Computed values

trigonal NbVC (P3m1), (11-20) surface, 4.5 Å thin film; PBEsol; surface energy: 3.33 J/m²
rhombohedral rubidium oxide (Rb2O) (R-3m), (10-11) surface, 14.6 Å thin film; PBE; surface energy: 0.16 J/m²
CoNiSi4 (P4/mmm), (101) surface, 12.4 Å film; LDA (remark: doubtful: it includes the strain energy of another functional's geometry); surface energy: 1.64 J/m²
scotlandite (lead sulfite), (010) surface, 8.0 Å thin film; r2SCAN; surface energy: 0.49 J/m²